{"formula": "Sn2HfS6", "sg": "C2/m", "xc": "HSE06+D3(BJ)", "calculated VBM–CBM gap [eV]": 1.6}
{"formula": "AlNiTi6", "sg": "Pm-3", "case": "-0.5% biaxial strain in the (001) plane", "xc": "optPBE-vdW", "V/N [Å³ per atom]": 16}
{"formula": "A-type La2O3", "case": "+2% uniaxial strain along [11-20], other dimensions held", "xc": "DFT-PBEsol", "effective mass of electrons [mₑ]": 1.26}
{"formula": "TiCuNS", "sg": "R-3m", "xc": "DFT-r2SCAN", "formation energy per atom [eV/atom]": -1.0}
{"formula": "NaKRbSb", "sg": "P6_3mc", "xc": "DFT-r2SCAN", "remark": "without LO-TO splitting", "top zone-centre optical mode [cm^-1]": 146}
{"formula": "PbPt5Ge", "sg": "P4/mmm", "xc": "r²SCAN+SOC", "DOS within ~0.2 eV of E_F [states/eV per atom]": 0.143}
{"formula": "Mn8O", "sg": "Fm-3m", "xc": "DFT-r2SCAN", "remark": "doubtful: the cell isn't fully relaxed", "calculated VBM–CBM gap [eV]": 0.0}
{"formula": "AlHf3C", "sg": "Cmcm", "xc": "DFT-PBEsol", "V/N [Å³ per atom]": 17}